Computed values

Q: What does rev-vdW-DF2 give for the band of the bend of OH bonded to Hf and Si (one mode per cell) at the reacting site after the step Si-O-H* + HfCl4 → Si-O-HfCl3* + HCl (earlier: SiCl4 binds at O-H and loses Cl as HCl, then H2O replaces the grafted group's Cl with OH, releasing HCl (three times)) on hydroxylated (101) face of α-cristobalite SiO2 with 4.9 OH nm⁻² present as single silanols (lateral cell size 1.6 nm²) (remark: such values missed their lab check in r2SCAN+rVV10; the product may have lower forms)?
A: The harmonic frequency ω is 1066 cm-1.

Task: estimate the HSE06 at r2SCAN's lattice result for the phosphorus-phosphorus pair (P_Te–P_Te) in cadmium telluride (charge +2, C1 symmetry, local vibrational mode: the 2nd highest of 7 found about its light atoms, mainly a stretch of Cd-P).
Answer: ω_harm (64-site cell, 1 k-point) 336 cm-1